Computed values

A neutral N vacancy in Hf2Zr2C3N (space group R-3m) (32-atom cell, from the pure elements) was studied in MACE-MPA-0 (machine-learned potential), where its formation enthalpy equals 3.60 eV.
A neutral Zr vacancy (VZr) (site 1 of 2) in ordered Zr₀.₇₅Ti₀.₂₅N (space group P4/mmm) (in-plane strain: +0.75% biaxial, plane: (001), cell size: 32 atoms, μ_i = μ_i(pure element)) was studied in r2SCAN+SOC (remark: doubtful: it includes the strain energy of another functional's geometry), where its formation enthalpy equals 2.95 eV.